Simulation summary

ilmenite-type MnNiO3 (R-3, no. 148), -3% biaxial (0001) strain at constant perpendicular cell length by GGA-PBEsol => net magnetic moment μ 0.20 Bohr magnetons per atom [experiment: unstrained MnNiO3 (R-3): saturation moment per atom 0.088 μB (298 K, room temperature, not ground state)]
Lu3ScS4F4 (I4mm, no. 107) by PBE0+SOC => volume 15.0 Å³/atom
Cu2GeSeTe2 (Cm, no. 8) by HSE12s+SOC => density of states within about 0.4 eV of the Fermi energy 0.137 states/eV per atom
In2SiGeO7 (Imma, no. 74) by r²SCAN (remark: doubtful: the cell and its end members may not have kept one structure) => mixing energy relative to In2Si2O7 and In2Ge2O7 in the Fd-3m structure -1.920 meV/atom
YbNi4Zn (F-43m, no. 216) by r²SCAN (remark: doubtful; 4f moments left out) => net magnetic moment μ 0.22 Bohr magnetons per atom
Cs4ZnP2 (R-3m, no. 166), (0001) biaxial strain, ε = -0.8% by r²SCAN => volume 42.6 Å³/atom
CsK3Te2 (P-4m2, no. 115) by GGA-PBEsol => volume 47.7 Å³/atom
RbAuSe (Cmcm), on the lattice of CsAuSe by HSE06 => calculated direct band gap 2.743 eV
InGa2AlAs4 (Pmm2, no. 25), +2.4% biaxial (100) strain at constant perpendicular cell length by M08-HX => calculated VBM–CBM gap 3.29 eV
Hf5ZrGa2N2 (Amm2, no. 38), in the unit cell of ZrV5Ga2N2 by PET-MAD-S 1.6 (machine-learned potential) (remark: without LO-TO splitting) => highest optical phonon frequency at Γ 785 cm-1
chalcopyrite cadmium tin arsenide by GGA-PBEsol (remark: doubtful: differences from other cells or methods may come from unequal k-meshes, smearings or other settings; without LO-TO splitting) => highest optical phonon frequency at Γ 223 cm-1
Cd3SnTe4 (I-42m, no. 121) by GGA-PBEsol => calculated VBM–CBM gap 0.60 eV
Ba3CaSbTe2Cl (Immm, no. 71) by r²SCAN => volume 39.8 Å³/atom
Cs4OBrI (I4mm, no. 107) by optB88-vdW (remark: doubtful) => directionally averaged hole effective mass (harmonic mean) 1.020 m₀
Sc2MnCo2Sn (P-3m1) by GGA-PBEsol => transverse acoustic velocity vT in polycrystalline form 2.824 km s⁻¹, elastic-constant Debye temperature TD 379.0 K
W4C2SiGe (P-6m2) by HSE06 (remark: without LO-TO splitting) => highest optical phonon frequency at Γ 648 cm-1